Computed values

1. subsurface H_i in Mo(110), H coverage 14.3 atoms/nm² (8 per cell), most weakly bound atom at its most stable subsurface site within 2.15 Å of the surface, the rest staying adsorbed: rev-vdW-DF2 (remark: this method missed its lab check on pure metals) energy difference ΔE with respect to H at the surface adsorption site 1.05 eV